{"compound": "amorphous SiO2 film surface with an areal OH density of 4.1/nm²", "system": "reaction O-H* + Cu(hfac)2 → O-Cu(hfac)* + Hhfac (Cu(hfac)2 = bis(hexafluoroacetylacetonato)copper) at a full inhibitor layer of (dimethylamino)trimethylsilane (bound by SiMe3(NMe2) + H* → SiC3H9* + C2H7N; 2.8 per nm²), less one molecule per cell,, 1.45 nm² periodic slab model", "method": "HSE06-D3(BJ)//r2SCAN+rVV10", "remark": "not checked against measurements; one patch of a glass that a learned potential made; the slab has a lower form", "final-state energy with products adsorbed, relative to reactants at infinite separation [eV]": 0.30, "ΔE, separated reactants → separated products [eV]": 0.76}
{"compound": "bare TiN(100) slab", "system": "reaction [C2H5S]* + Ru(tmm)(CO)3 → [C2H5S]Ru(tmm)(CO)2* + CO (Ru(tmm)(CO)3 = tricarbonyl(trimethylenemethane)ruthenium) at a full inhibitor layer of diethyl sulfide (bound by Et2S → C2H5S* + C2H5*; 2.2 per nm²), less one molecule per cell,, 1.78 nm² periodic slab model", "method": "optB88-vdW//r2SCAN+rVV10", "remark": "not checked against measurements", "final-state energy with products adsorbed, relative to reactants at infinite separation [eV]": -0.45}
{"compound": "amorphous Si3N4 with 4.3 NH2 and 4.3 NH per nm²", "system": "reaction N-H* + Mn(iPr-amd)2 → N-Mn(iPr-amd)* + HiPr-amd (Mn(iPr-amd)2 = bis(N,N'-diisopropylacetamidinato)manganese), 2.33 nm² cell", "method": "optB88-vdW//r2SCAN+rVV10", "remark": "not checked against measurements; its edge-sharing tetrahedra may be unusually reactive; one patch of a glass that a learned potential made; the slab has a lower form", "final-state energy with products adsorbed, relative to reactants at infinite separation [eV]": -1.51, "ΔE, separated reactants → separated products [eV]": -0.05, "E(separated products) − E(separated reactants), with the surface annealed [eV]": -0.15, "product desorption energy [eV]": 1.46}
{"compound": "m-HfO2(-111) with surface hydroxyls present as bridging OH (2.3 nm⁻²) and terminal OH (2.3 nm⁻²)", "system": "reaction RuCp2 → Ru(C5H5)* + C5H5* (RuCp2 = bis(cyclopentadienyl)ruthenium), 1.31 nm² periodic slab model", "method": "r2SCAN+rVV10", "remark": "not checked against measurements", "ΔE_rxn (separated reactants → adsorbed products, surface annealed) [eV]": 0.67}